magnesium cadmium telluride Mg3CdTe4 [#215], vanadium incorporated on the magnesium sublattice, atomically ordered alloy by r²SCAN+rVV10 -> r_min(V–Te), charge state q = +1 2.68 Å, V off-site displacement, q = +1 0.01 Å, r_min(V–Te), charge state q = 0 2.75 Å, V off-site displacement, q = 0 0.17 Å